Formula; Space group; Case; Functional; Remark; Result
amorphous In-Zn-O with In:Zn = 1:3; -; "O atom (bonded to 1 In and 3 Zn; 2.71 Å from the defect) at an O vacancy holding two H (charge 0; as two H on metals; the missing O was bonded to 2 In and 2 Zn; nearest metals Zn at 1.9 Å, Zn at 2.3 Å, In at 2.4 Å, In at 2.6 Å and Zn at 2.7 Å)"; r2SCAN; "such values missed their lab check; a learned potential made the glass; includes a lasting rearrangement of the glass"; "electric quadrupole coupling constant C_Q of the O-17 nucleus 1.96 MHz; electric field gradient asymmetry parameter 0.88"
gas-phase reaction SiH2Cl2 + HF → SiH2FCl + HCl; -; -; transition-state theory on ωB97M-V//PBE0-D3(BJ); "not checked against measurements; the barrier from the reactants' complex may be much higher"; "log10 of the effective first-order rate constant in s⁻¹ for 100 Pa of coreactant at 200 °C -7.9; log10 of the effective first-order rate constant in s⁻¹ for 100 Pa of coreactant at 300 °C -6.0; log10 of the effective first-order rate constant in s⁻¹ for 100 Pa of coreactant at 400 °C -4.6"
N on O's site in amorphous In-Ga oxide (In:Ga = 2:1); -; at an O site originally bonded to Ga at 1.90 Å, In at 2.14 Å, In at 2.20 Å, In at 2.43 Å, Fermi level at the conduction band minimum, against ½N2 and ½O2; r2SCAN; "a learned potential made the glass; not checked against measurements, and a related check on crystals missed; a single hole may be bound too weakly; one site in one model"; ΔE_f (charge 0) 4.86 eV
AlAs; F4̄3m; intrinsic-type stacking fault on the (111) plane, hole concentration 10×10²⁰ cm⁻³; LDA on r2SCAN geometries; not checked against measurements; fault energy per unit area 15.8 mJ/m²
H interstitial near the SiO₂/4H-SiC(11̄00) interface; -; 5.6 Å into the amorphous SiO2 from interface 2, bonded to 1 O at charge +1, bonded to 1 Si at charge -1, Fermi level at the VBM of 4H-SiC, against H2 molecules; HISS; "one site in one model; the H stays a proton, with its electrons on the stack's own atoms; not checked against measurements"; ΔE_f, charge state 0 2.27 eV
H/Si(110) (1 H on each first-layer Si); -; reaction Si-H* + SiMe3(NMe2) → Si-SiMe3* + HNMe2 (SiMe3(NMe2) = (dimethylamino)trimethylsilane), at a gas pressure of 10 Pa, in a 1.25 nm² simulation cell; transition-state theory on r2SCAN+rVV10; "this method missed its lab check on sticking probabilities; a higher saddle may lie on the way; the saddle covers only part of the step"; "lg(r_net / s⁻¹) per site, competing pathways excluded, T = 150 °C -19.8; lg(r_net / s⁻¹) per site, competing pathways excluded, T = 250 °C -16.5; lg(r_net / s⁻¹) per site, competing pathways excluded, T = 350 °C -14.3; lg(r_net / s⁻¹) per site, competing pathways excluded, T = 450 °C -12.7"
perovskite (SrTiO₃)_4 containing 1 substitutional Hf at Ti positions; -; P1 phase, (001) film, biaxial strain of +2%, a ≤ b in pseudocubic notation; PBEsol on r2SCAN+rVV10 geometries; "this method missed its lab check; for one orientation of the dopants"; "ε_∞,aa 5.32; clamped-ion permittivity along the b axis 5.32; c-axis electronic dielectric constant 5.54"
surface reaction cyclo[CCH(O)CH₂CH₂CCHCH₂CH₂](ads) → cyclo[CCH(O)CH₂CH₂CCHCH₂CH](ads) + H(ads) on Ru(0001); -; -; rev-vdW-DF2; this method missed its lab check; intrinsic activation energy of the surface step, from the adsorbed reactant 0.33 eV
isolated neutral H–Os atom pair; -; lowest state found, E(AB) − E(A) − E(B); scalar-relativistic ωB97M-V; not checked against measurements; "E_int at R = 0.3 Å 508.7 eV; E_int at R = 0.35 Å 350.1 eV; E_int at R = 0.4 Å 248.4 eV"
methylated amorphous SiO2 (a model of SiOCH), with 2.8 Si-CH3 and 1.4 OH per nm², carrying the product of O-H* + MoOCl4 → O-MoOCl3* + HCl; -; H2 adsorbed, 1.45 nm² cell; ωB97M-V//r2SCAN+rVV10; "not checked against measurements; one patch of a glass that a learned potential made; the reference surface relaxed to a lower form; the slab may have a lower form"; ΔE_ads for the molecularly adsorbed state (negative = stable) -0.09 eV
aqueous cleavage of the Si-O bond of Si(OSi(OH)3)2(OH)-OSi(OH)3 (a cluster model of SiO2) by HF2⁻; -; associative pathway, 3 additional explicit waters, etchant concentration 1 mol/L; ωB97M-V/SMD//B3LYP-D4; this method missed its lab check; "gas-phase electronic contribution to the activation free energy at 25 °C 43.0 kJ mol⁻¹; continuum solvation component of the Gibbs free energy barrier at 25 °C 5.1 kJ mol⁻¹; ΔZPE‡ at 25 °C -0.3 kJ mol⁻¹; thermal enthalpy correction to ΔG‡ (excluding ZPE) at 25 °C -3.1 kJ mol⁻¹; activation entropy term −TΔS‡ at 25 °C 7.5 kJ mol⁻¹"
gas-phase dissociative ionization e⁻ + Ru(allyl)(CO)2 → Ru(allyl)(CO)⁺ + CO + 2 e⁻; -; -; r2SCAN-D4//ωB97X-D3(BJ); not checked against measurements; thermochemical threshold E_th(0 K) 9.32 eV